r2SCAN predicts that Zn6AgRh5 (space group Immm, No. 71) has a compression modulus of 179 GPa.